| compound | symmetry | theory | bulk modulus [GPa] |
|---|---|---|---|
| Li2IrAg | Fm-3m, #225 | r²SCAN | 90 |
| Ag2HgAsP | Cmc21, #36 | r²SCAN | 53 |
| Bi7Pt10O24 | P1, #1 | r²SCAN | 129 |
| Sc8O7 | P-3m1 | r²SCAN | 165 |
| Ni2MnF6 | P42/mnm, #136 | r2SCAN+U | 114 |
| SrLaC4 | Imma, #74 | r²SCAN | 74 |
| ScV3B8 | P6/mmm, #191 | r²SCAN | 266 |
| MgGeN2 | I-42d | r2SCAN+rVV10 | 166 |